[r²SCAN] H_i defect in amorphous In-Sn oxide, cation ratio In:Sn = 9:1, 153-atom supercell, sample 1 (remark: a learned potential made the glass; not checked against measurements): arithmetic mean of the energies at all O sites, relative to the lowest-energy form found, at charge +1 = 0.86 eV, SD of the energy over all O sites, q = +1 = 0.38 eV